Formula, Space group, System, Method, Remark, Result
short-circuited Pt(111)/wurtzite AlN(0001)/Pt(111) capacitor, -, "monodomain ferroelectric 12 cation layers thick, fcc Pt strained to be commensurate with it, sharp interfaces, layers indexed from the interface where P points into the film", r2SCAN+rVV10, not checked against measurements; an electrode reconstructed, layer-resolved density of states at E_F for cation layer 7 2.8e-06 per eV per cation; layer-resolved density of states at E_F for cation layer 8 1.5e-05 per eV per cation; layer-resolved density of states at E_F for cation layer 9 8.3e-05 per eV per cation; layer-resolved density of states at E_F for cation layer 10 0.00049 per eV per cation; layer-resolved density of states at E_F for cation layer 11 0.0046 per eV per cation; layer-resolved density of states at E_F for cation layer 12 0.0082 per eV per cation
amorphous InGaZnO4 of low density (5.53 g/cm³), -, "Ga atom (neighbours O at 1.82, 1.85 and 1.87 Å; nearest metal Zn at 2.88 Å; 1.65 Å from the defect) with the most spin in its sphere at an O vacancy (charge +1; the missing O was bonded to 1 In and 2 Ga; nearest metals Ga at 1.7 Å, In at 2.2 Å, Ga at 2.5 Å, Zn at 3.0 Å and Ga at 3.5 Å)", HSE06 on r2SCAN geometries, not checked against measurements; a learned potential made the glass; it may ionize in a larger cell; this method's Ga and In couplings were 30 to 70% too small in two measured radicals; the isotropic part lacks core polarization; this form is never the stable one in HSE06, ⁶⁹Ga isotropic hyperfine coupling constant 1849 MHz; ⁶⁹Ga principal HFCC (smallest in magnitude) 1782 MHz; ⁶⁹Ga HFC tensor principal value of intermediate magnitude 1784 MHz; largest-magnitude principal component of the gallium-69 hyperfine interaction 1982 MHz
clean (110) facet of Mo, -, "reaction Hf(NMe2)4 → C8H23HfN4* + H* (by C-H scission; Hf(NMe2)4 = tetrakis(dimethylamido)hafnium) at a full inhibitor layer of pyridine (bound by pyridine → C5H4N* + ½ H2; 4.6 per nm²), 1.54 nm² surface unit cell, gas-phase pressure of 10 Pa", transition-state theory on rev-vdW-DF2//r2SCAN+rVV10, "not checked against measurements; a product has no bond to the surface, and might desorb; assumes that the H is carried off; with estimated vibrations", "log10 of the net turnover frequency in s⁻¹ at 150 °C, neglecting competing reactions -24.0; log10 of the net turnover frequency in s⁻¹ at 250 °C, neglecting competing reactions -20.6; log10 of the net turnover frequency in s⁻¹ at 350 °C, neglecting competing reactions -18.3"
TiB2, "P6/mmm, No. 191", "O bound to the B vacancy, O coordination: 1 B, vacancy E_f included, O ref.: H2O with H2 evolved, B ref.: pure element", PBEsol on rescaled r2SCAN geometries, not checked against measurements, heat of solution without zero-point correction 5.04 eV; solution energy with zero-point vibrational energy (ZPVE) evaluated at the r2SCAN level 4.83 eV
a free-standing (001) film of 8 cation layers cut from polar orthorhombic (Pca21) HfO2, -, "polar axis c, 1×2 cell, with 1 × (O²⁻ added on the positive face and O²⁻ taken off on the negative face) per 52 Å² cell", r2SCAN+rVV10, not checked against measurements, surface energy per unit area (mean of both faces) 2.4 J m-2; energy above the bulk monoclinic (P21/c) polymorph 526.2 meV per cation; ΔE_bulk of the parent phase relative to the m-phase (P21/c) 44.8 meV per cation; electron potential energy in vacuum outside the positive polar surface minus that outside the negative one -0.02 eV
a (001) superlattice of rock-salt MgO and BeO, -, "2 and 1 cation planes in turn, stress-free, space group Cc, pseudocubic axes a ≤ b", PBEsol on r2SCAN+rVV10 geometries, this method missed its lab check; the rock-salt cell is probably only metastable; functionals give different forms of the rock-salt cell; functionals give different space groups, high-frequency dielectric constant along a 3.12; bb component of the electronic dielectric tensor 3.14; high-frequency dielectric constant along c 3.23
rhombohedral Bi2Te3, -, interstitial boron (B_i), HSE06, "a lower state may be missing; spin-orbit coupling matters here, and is left out; this method missed its lab check", (3+/+) CTL above the VBM 0.46 eV; (3+/+) CTL below the CBM 0.37 eV
the gas-phase dissociative electron attachment e⁻ + TiCp2Me → TiCpMe⁻ + Cp, -, -, r2SCAN-D4//ωB97X-D3(BJ), not checked against measurements; a ground state's spin is unsure, thermochemical threshold E_th(0 K) 3.48 eV